When monoclinic Al1 Cd1 Na1 S3 (Cc) is calculated with a learned potential, on a structure that the potential relaxed and DFT didn't, the volume by a learned potential, on a structure that it relaxed and DFT didn't is 23.47 Å³ per atom, the formation energy by a learned potential, on a structure that it relaxed and DFT didn't is -1.212 eV per atom and the energy above rivals by a learned potential, on a structure that it relaxed and DFT didn't is 26 meV per atom. When GaAl4N5 (I-4) is calculated with DD-r2SCANH with spin-orbit coupling, the excess of the least direct gap over the band gap by DD-r2SCANH is 0.31 eV. When LaInTi2Sb2O12 (P312) is calculated with r²SCAN, the bulk modulus is 158 GPa. When rhombohedral Mo2 Ni6 O17 Ta2 (R32) is calculated with r2SCAN+U+rVV10, the volume is 11.7 Å³/atom.